Simulation summary

amorphous phase of InGaZnO4 (270 K/ps quench), In atom (bonded to 5 O and 1 H; to 5 O without the defect; 1.94 Å from the defect) at interstitial H (charge -1; as H on metal; nearest metals Zn at 1.7 Å, In at 1.9 Å, Ga at 2.9 Å, In at 3.1 Å and Ga at 3.5 Å) by LAK on r2SCAN geometries (remark: such values missed their lab check, which had only other elements; a learned potential made the glass; usually not the lowest form at this charge; includes a lasting rearrangement of the glass) -> quadrupole coupling C_Q of ¹¹⁵In 112 MHz
amorphous In-Ga-Zn oxide (In:Ga:Zn = 2:1:1), In atom (bonded to 6 O; 3.80 Å from the defect) at an O vacancy (charge +2; the missing O was bonded to 2 In and 1 Ga; nearest metals In at 2.2 Å, Ga at 2.9 Å, Zn at 3.2 Å, In at 3.4 Å and Ga at 3.8 Å) by r2SCAN meta-GGA (remark: such values missed their lab check, which had only other elements; a learned potential made the glass; the sign means little, as η is near 1) -> quadrupole coupling C_Q of ¹¹⁵In 224 MHz, field-gradient asymmetry η 0.94
amorphous In-Ga-Zn oxide (In:Ga:Zn = 10:1:1), In atom (bonded to 5 O; to 6 O without the defect; 2.62 Å from the defect) at an O vacancy holding two H (charge +2; as one H on metal and a hydroxyl; the missing O was bonded to 3 In and 1 Zn; nearest metals In at 1.9 Å, In at 2.3 Å, Zn at 2.6 Å, In at 2.8 Å and In at 3.4 Å) by LAK on r2SCAN geometries (remark: such values missed their lab check, which had only other elements; a learned potential made the glass) -> quadrupole coupling C_Q of ¹¹⁵In 308 MHz